DFT results

r2SCAN run on amorphous InGaZnO_x (In/Ga/Zn molar ratio 1/4/1), O atom (bonded to 1 In and 2 Ga; to 2 In and 2 Ga without the defect; 2.52 Å from the defect) at an O vacancy (charge +2; the missing O was bonded to 3 Ga; nearest metals Ga at 2.3 Å, Ga at 2.3 Å, Ga at 2.9 Å, Zn at 3.0 Å and Ga at 3.0 Å) (remark: not checked against measurements; a learned potential made the glass; includes a lasting rearrangement of the glass; without the cell's charged background, about 0.2 eV higher per unit of positive charge; with the core hole its sign may differ) finished: initial-state ΔBE(O 1s) vs. the O mean in the defect-free film = 0.47 eV, O 1s binding energy shift in the initial-state approximation, relative to the same atom without the defect = 0.01 eV
r2SCAN+rVV10 run on one V atom on free-standing monolayer 1H-MoSe2 with a vacancy of one Mo and three of its Se neighbours (cut from the upper face), where it lands from below (remark: this method missed its lab check) finished: z − z_mid, with z_mid the mid-plane of the sheet = -0.47 angstrom
r2SCAN run on H-occupied O vacancy in amorphous Sn-Zn oxide with Sn:Zn = 1:1, charge -1, with H bonded to Zn at 1.75 Å, Sn at 1.79 Å, and 2.66 Å from the nearest O (remark: a learned potential made the glass; this method's wavenumbers just missed their lab check) finished: highest harmonic vibrational frequency of H = 1678 1/cm, Bader charge of H = -0.45 e
r2SCAN+rVV10 run on La2O3 (amorphous), reaction La-O + H2O → La-OH + H-O of one molecule with one La-O bond, at one 2.35 Å bond picked as typical, with the attacked La bonded to 6 O, and the leaving O to 4 La at angles of 92°, 100° and 159° to the bond, before the molecule comes (remark: a learned potential made the glass) finished: atoms-in-molecules (AIM) charge on the La undergoing attack = 2.06 e, Bader charge of the leaving oxygen = -1.38 e